DFT results

Compound & Symmetry & Case & Theory & Ionization energy [eV] \\
\hline
lithium metasilicate & Cmc2₁, #36 & (110) face, film thickness 4.7 Å & PBEsol & 5.66 \\
RbK2P & Fm-3m & (110) surface, 14.0 Å film & HSE06 & 2.67 \\